{"formula": "monoclinic ZrO2", "sg": "P21/c", "case": "-1% uniaxial strain along [001]", "xc": "HSE06@PBE", "calculated electronic band gap [eV]": 5.62, "expt.": "unstrained ZrO2 (monoclinic, P21/c): band gap 5.83 eV (direct)"}